Calculated properties

r2SCAN meta-GGA run on SrNb5Se8 (space group C2/m) (remark: metallic, and in good metals electrons carry most of the heat) finished: K/G = 1.86, longitudinal sound velocity = 4.67 km s⁻¹, shear sound velocity = 2.61 km s⁻¹, Debye sound velocity vD = 2.91 km s⁻¹, ΘD = 314 K, minimum lattice thermal conductivity κ_min = 0.72 W m-1 K-1
r2SCAN meta-GGA run on Y12Si5S28 (space group P1) finished: energy separation ΔE to the next valence band = 0.03 eV
HSE06 hybrid DFT run on iron thiophosphate (space group C2/m) finished: calculated min. direct gap = 2.77 eV
r2SCAN meta-GGA run on Ca2AgSn3 (space group Cm) finished: real permittivity ε′ at 633 nm = 0.15, absorptive part ε2 of the complex permittivity for 633 nm light = 23
HSE06 hybrid DFT run on Li6Zr2O7 (space group C2/c) finished: calculated band gap Eg = 5.71 eV
r2SCAN+rVV10 run on TlCeCoS3 (space group P21/m) finished: Co–S nearest-neighbor distance = 2.28 Å, Ce–S nearest-neighbor distance = 2.74 Å, Tl–S nearest-neighbor distance = 3.15 Å
r2SCAN+rVV10 run on osmium(IV) chloride (space group Cmmm) finished: effective mass of holes in the c direction = 0.66 mₑ, effective hole mass parallel to a = 6.8 mₑ
r2SCAN meta-GGA run on Zr2Cu2Si3 (space group Cmcm) finished: unscreened Drude plasma frequency ħω_p = 2.71 eV, minimum Drude plasma frequency over polarization directions = 2.29 eV, lowest plasmon energy = 17.75 eV, solar absorptance of an opaque sample = 45 %, VLT (10 nm film) = 19 %, hyperbolic spectral bandwidth Δ(ħω) = 0.00 eV
r2SCAN meta-GGA run on K2NiF4-type Rb2MgF4 finished: energy separation ΔE to the next valence band = 0.00 eV
r2SCAN meta-GGA run on La4AgZn (space group P4/mmm) finished: slope of ln(magnetic moment) vs. ln(volume) = 0.94, bulk modulus B = 36.0 GPa
r2SCAN+rVV10 run on Pt3Au3Te8 (space group R-3m) finished: interband ε2 at 3 eV = 12, interband ε2 at 5 eV = 9.2
r2SCAN meta-GGA run on Li3TbY2Se6 (space group C2/m) finished: mh* (⊥ ab plane) = 0.35 mₑ, effective hole mass parallel to a = 1.9 mₑ, hole effective mass along b = 1.9 mₑ
r2SCAN+rVV10 run on BaZnSn2F8 (space group P-1), 119Sn Mössbauer spectrum finished: Sn Mössbauer isomer shift with respect to CaSnO3 or SnO2 = 3.85 mm/s, quadrupole splitting (QS) at the Sn site = 1.60 mm/s, Sn-site Vzz = -19.3 ×10²¹ V/m², electric field gradient asymmetry η at the tin nucleus = 0.06
r2SCAN meta-GGA run on Sc2HfP2 (space group P4/mbm) finished: Sc–P nearest-neighbor distance = 2.65 Å, Hf–P nearest-neighbor distance = 2.67 Å
r2SCAN+rVV10 run on Cs2HgTeBr6 (space group Fm-3m) finished: R at λ = 450 nm = 25 %, R at λ = 550 nm = 27 %, R at λ = 633 nm = 61 %, R at λ = 650 nm = 63 %
r2SCAN meta-GGA run on Zr3Fe8Cu (space group R3m) finished: Zr 4d projected DOS at the Fermi level (states/eV per Zr atom) = 0.66, Fe 3d projected DOS at the Fermi level (states/eV per Fe atom) = 0.58, Cu 3d projected DOS at the Fermi level (states/eV per Cu atom) = 0.23